Simulation summary

Compound; Space group; Case; Theory; Result
orthorhombic ordered MgS0.6Se0.2Te0.2; Imm2, orthorhombic; +6.75% shear strain between [100] and [010]; DFT-PBEsol; "lowest optical-branch frequency at the BZ center (negative for an imaginary mode) 43.64 cm^-1; direction-averaged optical dielectric constant 4.673; static refractive index n(0) averaged over directions 2.162"
monoclinic KLa2NbO6; C2/m, monoclinic; +3% biaxial strain in the (010) plane; hybrid DFT (HSE06); lowest optical-branch frequency at the BZ center (negative for an imaginary mode) 81.29 cm^-1
cubic InMnPd2; Fm-3m, cubic; -1.5% biaxial strain in the (001) plane; hybrid DFT (HSE06); lowest optical-branch frequency at the BZ center (negative for an imaginary mode) 98.82 cm^-1
tetragonal Cu4Pd; I4/m, tetragonal; -; PET-OMat-S (machine-learned potential); lowest optical-branch frequency at the BZ center (negative for an imaginary mode) 139.6 cm^-1